Calculated properties

Calculations on TaCl5 adsorbed on a full inhibitor layer of (dimethylamino)trimethylsilane (bound by SiMe3(NMe2) + H* → SiC3H9* + C2H7N; 2.8 per nm²), less one molecule per cell, on amorphous SiO2 with 4.1 OH per nm² (1.45 nm² cell) with transition-state theory on rev-vdW-DF2//r²SCAN+rVV10 (remark: not checked against measurements; one patch of a glass that a learned potential made; the slab has a lower form; with estimated vibrations) yield an Arrhenius parameter Ea of molecular desorption at 400 °C of 0.62 eV, a log10 of the molecular desorption rate constant in s⁻¹ at 250 °C of 11.5 and a log10 of the molecular desorption rate constant in s⁻¹ at 400 °C of 12.9.
With transition-state theory on r²SCAN+rVV10, we obtain for MoCl5 adsorbed on a full inhibitor layer of benzenethiol (bound by PhSH + NH2* → C6H5S* + NH3; 3.4 per nm²), less one molecule per cell, on amorphous Si3N4 with 4.3 NH2 and 4.3 NH per nm² (1.16 nm² cell) (remark: not checked against measurements; one patch of a glass that a learned potential made; the slab has a lower form; with estimated vibrations) an Arrhenius parameter Ea of molecular desorption at 400 °C of 1.23 eV, a log10 of the desorption prefactor of the molecularly adsorbed species in s⁻¹ at 400 °C of 19.1, a log10 of the molecular desorption rate constant in s⁻¹ at 250 °C of 7.2, a log10 of the molecular desorption rate constant in s⁻¹ at 400 °C of 9.9 and a log10 of the molecular desorption rate constant in s⁻¹ at 550 °C of 11.5.